First-principles data

Within r2SCAN, an interstitial H atom (H_i) in baddeleyite-type HfO2 (N↑ − N↓ equivalent to 1 μB at q = 0 and 0 μB at q = -1) (remark: one charge is never the lowest (negative U); such barriers missed their lab check, and real ones can be far lower) is found to have a classical electron trapping barrier from configuration-coordinate potential energy curves, defect charge 0 before capture of 0.09 eV and a Marcus barrier for electron capture in charge state 0 of 0.12 eV.